Simulation summary

r2SCAN predicts that Ca2Mn2PdAs3 (P63/mmc) has a total magnetic moment per atom of 0.00 Bohr magnetons per atom.